Computed values

SiMe2Cl2 adsorbed on Ru(0001), with a full layer of H in fcc hollows, coverage 0.99 per nm², intact
functional: r2SCAN+rVV10
remark: not checked against measurements
energy of adsorption, negative when adsorption is favorable: -0.44 eV

bare Rh(111), F atom (bonded to 2 Rh of the surface) of reacted ClF3 (split into Cl (on Rh) and 3 × F (on Rh)), coverage 1.01 per nm²
functional: r2SCAN ΔSCF on r2SCAN+rVV10 geometries
remark: its lab check passed, but had no case like this; other products may be lower
F 1s binding energy (referenced to the Fermi level, calibrated to one measured line): 682.45 eV

layered hexagonal (held flat) AlN with Gd on 33.3% of the cation sites, clamped to the wurtzite phase's (0001) plane at +3% biaxial strain, one quasi-random Al32Gd16N48 cell
functional: HSE06 on r2SCAN+rVV10 geometries
remark: not checked against measurements; 4f levels left out
ΔE_v (E_v minus that of the wurtzite film, anion-referenced): 0.71 eV
conduction-band minimum (CBM) position vs. that of the WZ film, with energies lined up at the anions: -0.37 eV

Heusler Ni2HfAl
functional: GGA-PBEsol
remark: not checked against measurements
specific Sharvin conductance, (001) plane: 0.707 ×10¹⁵ S/m²
specific Sharvin conductance, (110) plane: 0.806 ×10¹⁵ S/m²
specific Sharvin conductance, (111) plane: 0.873 ×10¹⁵ S/m²
orientation-averaged ballistic conductance per unit area: 0.808 ×10¹⁵ S/m²

non-crystalline In–Ga–Zn oxide with [In]:[Ga]:[Zn] = 4:2:3, O atom (bonded to 1 In, 1 Ga and 1 Zn; 3.67 Å from the defect) at interstitial H (charge -1; as H on metal; nearest metals In at 1.8 Å, Zn at 1.8 Å, Ga at 2.8 Å, In at 2.9 Å and Zn at 3.0 Å)
functional: r2SCAN meta-GGA
remark: such values missed their lab check; a learned potential made the glass; usually not the lowest form at this charge
¹⁷O quadrupole coupling C_Q (eQV_zz/h): 4.26 MHz
EFG asymmetry parameter η: 0.27

amorphous InGaZnO4 of low density (4.75 g/cm³), In atom (neighbours O at 2.08, 2.15, 2.18, 2.27 and 2.34 Å; H at 1.88 Å; nearest metal Ga at 2.97 Å; 1.88 Å from the defect) at interstitial H (charge -1; as H on metal; nearest metals In at 1.9 Å, In at 2.1 Å, In at 2.8 Å, In at 2.8 Å and Zn at 2.9 Å)
functional: r2SCAN meta-GGA
remark: such values missed their lab check, which had only other elements; a learned potential made the glass; the structure isn't a minimum in HSE06; usually not the lowest form at this charge
¹¹⁵In quadrupole coupling C_Q (eQV_zz/h): -113 MHz
EFG asymmetry parameter η: 0.68

amorphous SiO2 with a surface OH density of 4.1 nm⁻², band of the antisymmetric C-H stretch of CH3 bonded to N (the higher in wavenumber of 2 such; 3 modes per cell) at the reacting site before the step O-H* + O-Hf(NEtMe)3* → (O)2Hf(NEtMe)2* + HNEtMe (earlier: Hf(NEtMe)4 binds at O-H and loses NEtMe as HNEtMe), 1.5 nm² per periodic cell
functional: GGA-PBEsol
remark: such values missed their lab check in r2SCAN+rVV10; one small patch, and a learned potential made the glass
harmonic freq. (intensity-weighted avg.): 3006 cm^-1

Ti(CH3CH(CH3)O)3(NH) adsorbed on N/Ti-terminated TiN(100)
functional: optB88-vdW//rev-vdW-DF2
remark: the same calculation in rev-vdW-DF2 missed its lab check
formation energy (reference states: Ti(s), CH4(g), H2O(g), NH3(g), H2(g)): -1.27 eV

interstitially incorporated Ru in amorphous Ta3N5, q = +1 e, Fermi level in mid-gap, arithmetic mean over the global-minimum sites of the cells
functional: r2SCAN meta-GGA
remark: not checked against measurements; a learned potential made the glass; charge or spin leaves the guest in some cells; the glass settled further in some cells
solution energy referenced to bulk Ru: 0.01 eV
solution energy (atomic Ru reference): -6.27 eV

beta-Si3N4, Hf incorporated on the Si sublattice (Hf_Si), lowest-energy configuration for each charge state
functional: HSE06 hybrid DFT
remark: not checked against measurements
relaxation volume ΔV_rel of the -1 charge state, Fermi energy at the valence band edge: 13.7 Å3
defect relaxation volume in charge state -1 at E_F = E_CBM: 11.5 Å3

uncovered Pt(111) surface, etch step NF3(g) → F (on 1 Pt) + NF2 (on 1 Pt) (NF3 breaking its N-F bond), 1.07 nm² slab cell
functional: transition-state theory on rev-vdW-DF2//r2SCAN+rVV10
remark: not checked against measurements; its electronic state is in doubt
common logarithm of the reaction frequency per free site in s⁻¹ at 25 °C, gas supplied at 1 Torr: 0.2
common logarithm of the reaction frequency per free site in s⁻¹ at 250 °C, gas supplied at 1 Torr: 0.9
common logarithm of the reaction frequency per free site in s⁻¹ at 600 °C, gas supplied at 1 Torr: 1.5
log10 of the first-order rate constant in s⁻¹ for reaction of the adsorbed reactant at 25 °C: 9.4

near-interfacial V_O in Si0.75Ge0.25(001)/SiO2/HfO2 (Si0.75Ge0.25 pseudomorphic to Si), 0.3 Å into the Si0.75Ge0.25 from interface 1, the upper (001) face of Si0.75Ge0.25 against SiO2, total charge 0, reaction: Si-Si + HF → Si-F + H-Si
functional: HSE06 hybrid DFT
remark: one path at one site in one model; not checked against measurements
energy of the initial state with respect to the neutral site plus free HF: 0.36 eV
relative energy of the transition state (zero: separated neutral site and HF gas molecule): 1.68 eV
energy change from the isolated neutral site and gaseous HF to the final state: -0.08 eV